DFT results

Formula	System	Method	Remark	Result
zinc-doped AlSb (F-43m) with a dopant concentration of 2.7×10²⁰ atoms/cm³ (1.56% of the aluminum replaced)	non-SOC calculation, ordered array of charge-neutral dopants, undoped r2SCAN+rVV10 cell parameters	r2SCAN	not checked against measurements	Fermi level below the valence band edge (undoped host with as many holes in rigid bands) 0.110 eV; density of states at the Fermi level (undoped host with as many holes in rigid bands) 3.7e+21 per eV per cm³
B4 ZnO	Zn-N pair (Zn(i)–N(O)), ground-state structure at each charge state q	HSE06	not checked against measurements	change in formation energy at a hydrostatic volume change of -1.5% (charge +1, Fermi level at the valence band top) 186 meV; change in formation energy at a hydrostatic volume change of +1.5% (charge +1, Fermi level at the valence band top) -182 meV; change in formation energy at -2% biaxial strain in the (001) plane (charge +1, Fermi level at the valence band top) 249 meV; change in formation energy at +2% biaxial strain in the (001) plane (charge +1, Fermi level at the valence band top) -250 meV; change in formation energy at -1% strain under uniaxial stress along [100] in the most favourable orientation (charge +1, Fermi level at the valence band top) 34 meV; change in formation energy at +1% strain under uniaxial stress along [100] in the most favourable orientation (charge +1, Fermi level at the valence band top) -42 meV